First-principles data

α-quartz GeO2 (P3121), Hf on Ge's site next to Si on Ge's site, charge +1, spin 1/2, about C1 symmetry by DD-PBE0 on HSE06 geometries (remark: HSE06, which gave the structure, may spread the hole too far) => net spin on all the Ge atoms 0.00 electrons, net spin on all the Hf atoms -0.01 electrons, net spin on all the O atoms 1.03 electrons, net spin on all the Si atoms -0.02 electrons